First-principles data

When the silver gold thallium oxide AgAuTl2O4 (space group P-6m2) is calculated with BLYP (remark: doubtful), the DOS near E_F (about ±0.4 eV) is 0.156 states/eV per atom.

When RuFe2 (space group Fmmm) is calculated with GGA-PBE, the unit-cell edge length a is 2.870 Å, the b lattice parameter is 4.275 Å, the c is 12.43 Å, the crystallographic density D_x is 9.265 g/cm³, the mean distance to the closest neighbouring atom is 2.478 Å and the average distance between Ru and its 14 nearest neighbours is 2.739 Å.